Simulation summary

ordered Hf0.5Zr0.5O2 (Pc), Si-La pair (Si_Hf–La_Zr), polar orthorhombic, layer-by-layer Hf/Zr ordering on (001), defect charge -1 by r²SCAN (remark: such values missed their lab check, which had only other elements) -> initial-state Zr 3d binding-energy shift from the perfect crystal (one atom 3.9 Å from the defect's centre) 0.09 eV, initial-state Hf 4f binding-energy shift from the perfect crystal (one atom 4.6 Å from the defect's centre) -0.35 eV, initial-state Zr 3d binding-energy shift from the perfect crystal (one atom 4.9 Å from the defect's centre) -0.38 eV